Calculated properties

Formula & Symmetry & System & Method & Remark & Substitution energy [eV] \\
\hline
Ag2Zn5Al & #139 & Li at the Zn position (Li_Zn) (next to 4 Ag, 2 Al and 6 Zn), substitution level 1/20 & r2SCAN+SOC & doubtful: it includes the strain energy of another functional's geometry & -0.79 \\